Simulation summary

At the PBEsol level, Sr7LaHf2V6O24 (No. 166) shows a formation energy of -2.98 eV per atom.
According to r2SCAN+rVV10, ScInSe3 (No. 22) has a formation energy of -1.27 eV per atom.
According to r2SCAN, Hf3P4 (No. 220) has a formation energy of -1.10 eV per atom.
According to r2SCAN, TlCu3Ti2Se5 (No. 63) has a formation energy of -0.72 eV per atom.
According to r2SCAN+U, Fe3InO6 (Ia-3) has a formation energy of -1.71 eV per atom.
At the r2SCAN level, AlOsO4 (No. 2) shows a formation energy of -1.98 eV per atom.
According to r2SCAN, Mn5GaN2 (No. 63) has a formation energy of -0.43 eV per atom.
According to r2SCAN+rVV10, ZnGaSi2P4 (No. 5) has a formation energy of -0.34 eV per atom.
According to r2SCAN, LaSc3InN5 (No. 143) has a formation energy of -1.54 eV per atom.
At the r2SCAN+rVV10 level, ZrAsF (No. 7) shows a formation energy of -2.34 eV per atom.
At the r2SCAN level, Ba2Ge (No. 189) shows a formation energy of -0.60 eV per atom.
According to r2SCAN, Ni4Pd3Cu (No. 99) has a formation energy of 0.02 eV per atom.
According to r2SCAN, Sr5V6O18 (No. 65) has a formation energy of -2.94 eV per atom.
At the r2SCAN level, TbTiTaN4 (No. 62) shows a formation energy of -1.64 eV per atom.
At the r2SCAN+rVV10 level, GeSiS (No. 2) shows a formation energy of -0.35 eV per atom.
According to HSEsol, Cs4Sb2IBrCl10 (Cmmm) has a formation energy of -1.43 eV per atom.
According to r2SCAN+rVV10, CPN3 (P21) has a formation energy of 0.05 eV per atom.
At the r2SCAN+rVV10 level, KTiO2 (No. 92) shows a formation energy of -2.57 eV per atom.
At the r2SCAN level, Ba3B19O7 (No. 31) (spin polarisation off) shows a formation energy of -1.38 eV per atom.
According to r2SCAN+rVV10, CaCd11Al12As12S12 (No. 160) has a formation energy of -0.77 eV per atom.
According to r2SCAN, LiSc2TaN4 (P21/m) has a formation energy of -1.71 eV per atom.
According to r2SCAN+rVV10, Cu2MnHfS4 (No. 31) has a formation energy of -1.03 eV per atom.
At the r2SCAN+rVV10 level, YRu3P4 (No. 11) (spin polarisation off) shows a formation energy of -0.88 eV per atom.
According to r2SCAN, W5AuBi (No. 156) has a formation energy of 0.05 eV per atom.
According to r2SCAN, HfMnSiH (No. 62) (spin polarisation off) has a formation energy of -0.45 eV per atom.
According to r2SCAN+rVV10, RhTaMoO7 (No. 186) has a formation energy of -2.01 eV per atom.
At the r2SCAN+rVV10 level, PtTiF7 (No. 2) shows a formation energy of -2.58 eV per atom.
According to r2SCAN+rVV10, YZn3GaBi4 (No. 1) has a formation energy of -0.23 eV per atom.
According to r2SCAN+rVV10, Zn2OS (No. 122) has a formation energy of -1.26 eV per atom.
At the r2SCAN level, indium (No. 63) shows a formation energy of -0.01 eV per atom.
According to r2SCAN, Mn5Pd3 (No. 65) has a formation energy of -0.37 eV per atom.
At the r2SCAN level, NiRhAl2 (No. 123) shows a formation energy of -0.90 eV per atom.